First-principles data

crystal; symmetry; case; method; remark; ΔEf [eV]
Ga₂Al₃Sb₅; No. 8; neutral Ga-on-Al antisite (GaAl) (site 1 of 3), pure-element reservoirs, 30-atom supercell; LDA; -; 0.05
IrNiSi2; Pmm2; neutral Ir vacancy, 32-atom cell, from the pure elements; PET-OMat-S (machine-learned potential); -; 2.11
Al₄P₃As; No. 38; neutral vacant As site (VAs), 32-atom supercell at -1% equibiaxial strain parallel to (001), pure elements as reservoirs; SevenNet-0 (machine-learned potential); -; 3.39
diamond-cubic Ge; No. 227; neutral interstitial H (Hᵢ), pure-element reservoirs, 32-atom supercell; PET-MAD-S 1.6 (machine-learned potential); -; 1.24
Ga₂AlAs₃; No. 8; neutral interstitial Cu (Cuᵢ), biaxially strained by -1.6% in the (101̄0) plane ({211} in cubic notation), cell of 24 atoms, elemental reference states; AM05; doubtful: it includes the strain energy of another functional's geometry; 1.72
Ta₂Nb₄AsP₅; No. 8; neutral vacant Nb site (VNb) (site 2 of 4), pure-element reservoirs, 36-atom supercell; r2SCAN; -; 4.52
CdCr₂S₄ thiospinel; -; neutral Cr-on-Cd antisite (CrCd), pure-element reservoirs, 28-atom supercell; PBE; -; 0.79
Mg₂SSe; No. 160; neutral vacant Mg site (VMg) (next to 3 S and 1 Se), pure-element reservoirs, 32-atom supercell; r2SCAN; -; 6.13